According to rev-vdW-DF2, adsorbed CNC(CH2)NC on Co(0001) has a closest C(ads)–Co(surf) contact of 1.88 Å, a r_max(C–N), adsorbate-internal bonds of 1.40 Å, a length of the C–C bond in the adsorbed state of 1.36 Å and a d_C–H of the adsorbed species of 1.09 Å.